Computed values

Ti2SiC in P63/mmc, interstitial Mg | DFT (r2SCAN) | voltage for inserting one magnesium atom: -1.16 V | partial atomic volume of a single added Mg atom: 17.3 Å^3 | change in total magnetic moment of the cell on adding one Mg atom: 0.00 μB